DFT results

| Crystal | Symmetry | Case | Functional | Average DOS within approximately ±0.2 eV of the Fermi level [states/eV per atom] | Average Fermi velocity [10⁵ m/s] |
|---|---|---|---|---|---|
| CuGe | Immm | on the lattice of CuSi | DFT (PBEsol) | 0.274 | 8.770 |